1. Mg4HgZnO6 (P-3m1): hybrid DFT (HSE06) volume 10.2 Å³ per atom